Y₂Ru₂Al (Immm) by DFT (r2SCAN) -> Y root mean square displacement (1D RMSD) at 0 K 0.041 angstrom, Ru root mean square displacement (1D RMSD) at 0 K 0.041 angstrom, Al root mean square displacement (1D RMSD) at 0 K 0.053 angstrom